formula & symmetry & system & expt. & theory & remark & result \\
\hline
Sn4SeS7 & P3m1 & - & - & r2SCAN+rVV10 & - & mean electron effective mass 0.46 m_e \\
C$_{2}$TaV & P$\bar{6}$ & - & - & PET-OMAD-S (machine-learned potential) & - & bulk modulus 261 GPa \\
(1 1 0) zinc-blende InSb surface & - & film 11.7 angstroms in thickness & electron affinity 4.59 eV (single crystal, (110) face, photoelectric threshold minus gap) & DFT-PBE & - & electron affinity 4.02 eV \\
Pb2ZrTiO6 & Pmm2 & In substituting for Pb, 1 in 8 & - & HSEsol & - & computed gap between filled and empty levels 1.277 eV; net spin moment of the cell 1 μB; largest spin moment on one atom 0.163 μB \\
In & R$\bar{3}$m & - & - & DFT-r2SCAN & - & density of states within about 0.4 eV of the Fermi level 0.430 states/eV per atom \\
BiSbSeTe$_{2}$ & - & 2D slab & - & DFT-r2SCAN & - & ionization energy 5.34 eV \\
(10$\bar{1}$0) N$_{3}$NbTa$_{2}$ surface & P$\bar{6}$2m & film 8.9 angstroms in thickness & - & DFT-PBE & - & mean distance to the nearest neighbour 2.154 Å; distance between the film's outermost nuclei 7.197 Å; shortest distance between two atoms 2.045 Å \\
ordered Hg$_{0.25}$Zn$_{0.75}$S & Cm & - & - & HSE06@PBE & - & computed smallest direct gap 2.297 eV \\
Ge$_{2}$Si & P3m1 & Ga$_\text{Si}$ center (site 1 of 2), +4.5% (0001) biaxial strain ({111} of the parent cubic lattice), 1 out of 8 replaced & - & rSCAN & - & computed gap between filled and empty levels 0.000 eV \\
(1 0 0) La$_{2}$N$_{4}$O$_{3}$Si$_{3}$ surface & P$\bar{4}$2$_{1}$m & film 11.7 angstroms in thickness & - & WC & doubtful: it includes the strain energy of another functional's geometry & surface energy 2.27 J/m2 \\
monteponite (CdO) & - & (0 0 1) surface, film 14.1 angstroms in thickness & - & DFT-r2SCAN & - & ionization energy 4.98 eV \\
(0 0 1) Ag$_{2}$Pd surface & Immm & film 8.6 angstroms in thickness & - & EAM (force field) & - & surface energy 1.13 J/m2 \\
PtS$_{5}$SeSn$_{2}$ & P3m1 & Rh$_\text{Pt}$ center, 1 out of 4 & - & DFT-PBE & - & computed widest gap near the Fermi level 0.237 eV; computed gap between filled and empty levels 0.000 eV \\
(1 0 0) CaCoFeP$_{2}$ surface & I$\bar{4}$m2 & film 3.8 angstroms in thickness & - & PBE+D2 & doubtful & work function 4.13 eV \\
CdLa$_{2}$Pd$_{2}$ & P4/mbm & - & - & DFT-PBEsol & - & lattice constant a 7.749 Å; lattice constant c 3.952 Å; density 8.441 g/cm³; mean distance to the nearest neighbour 2.902 Å; shortest distance between two atoms 2.805 Å \\
Li4AgCuSb2 & R3m & (11-20) surface, 11.5 Å film & - & vdW-DF-C09 & - & electron affinity 3.34 eV \\